{"formula": "wurtzite GaN", "sg": "P6_3mc, No. 186", "case": "complex formed by F substituting for N and a Ga vacancy (F_N–V_Ga), charge 0, spin 1/2, about C1 symmetry, nucleus: N with 4 Ga at 1.94 to 1.96 Å, 2.98 Å from the atom with the most spin", "xc": "HSE06", "¹⁴N principal hyperfine coupling constant (smallest in magnitude) [MHz]": 2.61, "principal component of A(¹⁴N) with the second-largest magnitude [MHz]": 2.62, "principal ¹⁴N hyperfine coupling constant of largest magnitude [MHz]": 8.40, "core spin-polarisation contribution to the ¹⁴N Fermi contact term [MHz]": -1.80}
{"formula": "wurtzite AlN", "sg": "P63mc", "case": "vacancy of Al next to a vacancy of N, charge -1, spin 1/2, about Cs symmetry, nucleus: N with 4 Al at 1.84 to 1.93 Å, 3.13 Å from the atom with the most spin, mean of 2 alike", "xc": "HSE06", "¹⁴N principal hyperfine coupling constant (smallest in magnitude) [MHz]": 4.58, "principal component of A(¹⁴N) with the second-largest magnitude [MHz]": 4.62, "principal ¹⁴N hyperfine coupling constant of largest magnitude [MHz]": 9.26, "core spin-polarisation contribution to the ¹⁴N Fermi contact term [MHz]": -1.36}
{"formula": "beta-Si3N4", "case": "Ta in an interstitial position (Ta_i), charge +2, spin 3/2, about S6 symmetry, nucleus: N with 3 Si at 1.77 to 1.79 Å and 1 Ta at 2.37 Å, 2.37 Å from the atom with the most spin, mean of 6 alike", "xc": "HSE06", "¹⁴N principal hyperfine coupling constant (smallest in magnitude) [MHz]": -0.22, "principal component of A(¹⁴N) with the second-largest magnitude [MHz]": -0.60, "principal ¹⁴N hyperfine coupling constant of largest magnitude [MHz]": -1.15, "core spin-polarisation contribution to the ¹⁴N Fermi contact term [MHz]": 0.22}
{"formula": "alpha-quartz SiO2", "sg": "P3221", "case": "C on Si's site next to N on O's site, charge 0, spin 1/2, about C1 symmetry, nucleus: N with 1 C at 1.43 Å and 1 Si at 1.74 Å, part of the defect and with the most spin", "xc": "HSE06", "¹⁴N principal hyperfine coupling constant (smallest in magnitude) [MHz]": -9.43, "principal component of A(¹⁴N) with the second-largest magnitude [MHz]": -10.1, "principal ¹⁴N hyperfine coupling constant of largest magnitude [MHz]": 115, "core spin-polarisation contribution to the ¹⁴N Fermi contact term [MHz]": -40.8}
{"formula": "h-BN", "sg": "P6_3/mmc, No. 194", "case": "O substituting for N (O_N), at the measured lattice, charge 0, spin 1/2, about Cs symmetry, nucleus: N with 3 B at 1.43 to 1.46 Å, 3.88 Å from the atom with the most spin, mean of 2 alike", "xc": "HSE06", "¹⁴N principal hyperfine coupling constant (smallest in magnitude) [MHz]": 0.22, "principal component of A(¹⁴N) with the second-largest magnitude [MHz]": 0.34, "principal ¹⁴N hyperfine coupling constant of largest magnitude [MHz]": 0.63, "core spin-polarisation contribution to the ¹⁴N Fermi contact term [MHz]": 0.05}
{"formula": "sinoite (Si2N2O)", "case": "complex formed by P substituting for Si and H in an interstitial position (P_Si–H_i), charge -1, spin 1/2, about C1 symmetry, nucleus: N with 2 Si at 1.64 to 1.65 Å, 2.76 Å from the atom with the most spin", "xc": "HSE06", "remark": "this charge is never the stable one", "¹⁴N principal hyperfine coupling constant (smallest in magnitude) [MHz]": 15.7, "principal component of A(¹⁴N) with the second-largest magnitude [MHz]": 15.8, "principal ¹⁴N hyperfine coupling constant of largest magnitude [MHz]": 24.5, "core spin-polarisation contribution to the ¹⁴N Fermi contact term [MHz]": -2.52}
{"formula": "monoclinic HfO2", "sg": "P2_1/c, No. 14", "case": "complex formed by N substituting for O and N substituting for O (N_O–N_O), charge +3, spin 1/2, on the O site with 3 Hf at a mean 2.08 Å and the O site with 3 Hf at a mean 2.08 Å, about C1 symmetry, nucleus: N with 1 N at 1.18 Å and 3 Hf at 2.33 to 2.84 Å, part of the defect and with the most spin, mean of 2 alike", "xc": "HSE06", "¹⁴N principal hyperfine coupling constant (smallest in magnitude) [MHz]": -15.2, "principal component of A(¹⁴N) with the second-largest magnitude [MHz]": -15.9, "principal ¹⁴N hyperfine coupling constant of largest magnitude [MHz]": 50.3, "core spin-polarisation contribution to the ¹⁴N Fermi contact term [MHz]": -20.9}
{"formula": "corundum (Al2O3)", "case": "complex formed by N substituting for O and an Al vacancy (N_O–V_Al), charge -3, spin 1/2, about C1 symmetry, nucleus: N with 3 Al at 1.82 to 1.89 Å, part of the defect and with the most spin", "xc": "HSE06", "¹⁴N principal hyperfine coupling constant (smallest in magnitude) [MHz]": -17.0, "principal component of A(¹⁴N) with the second-largest magnitude [MHz]": -17.3, "principal ¹⁴N hyperfine coupling constant of largest magnitude [MHz]": 103, "core spin-polarisation contribution to the ¹⁴N Fermi contact term [MHz]": -39.1}